Calculated properties

[optB88-vdW//r2SCAN+rVV10] bare TiN(100), inhibitor layer of phenol (bound by phenol → C6H5O* + ½ H2), 1.78 nm² cell (remark: r2SCAN+rVV10 missed its lab check on layers' densities and losses; its electronic state is in doubt): saturation packing density, limited by available sites or by a loss of over 1.3 eV in energy gain relative to the first molecule = 5.6 molecules per nm²